Calculated properties

With a dielectric-dependent hybrid + spin-orbit coupling, we obtain for Ba0.5Pb0.5Hf0.25Ti0.75O3/PbTiO3 on PbTiO3(001) a valence band offset ΔEv (positive if lower in PbTiO3) of -0.200 eV, a calculated energy gap of Ba0.5Pb0.5Hf0.25Ti0.75O3 of 2.649 eV and a calculated energy gap of PbTiO3 of 2.467 eV.
Calculations on Al0.5625Ga0.4375N/In0.125Al0.125Ga0.75N on GaN(0001) with HSE06 + spin-orbit coupling (remark: this method failed a lab check: barrier for holes) yield a valence band offset ΔEv (positive if lower in In0.125Al0.125Ga0.75N) of -0.422 eV.